Calculated properties

We ran a mean-field microkinetic model on rev-vdW-DF2 (worse than guessing on published processes) on thermal ALD of TaN on N-terminated ε-TaN(10-11) by sequential exposure to TaCl5 and (CH3)2NNH2 (doses: 10 Pa for 2 s then 100 Pa for 10 s, with 5 s purges) (remark: this model missed its lab check; the model lacks some of a nitride's states, so a lack of growth may be false; saturation is unsure, as dense layers rebuild the surface; no growth of TaN; that may be false, as this functional puts deposition too far uphill) and found that its net N deposition per ALD cycle at 100 °C is 0.00 atoms/nm² and its net Ta deposition per ALD cycle at 100 °C is 0.00 atoms/nm².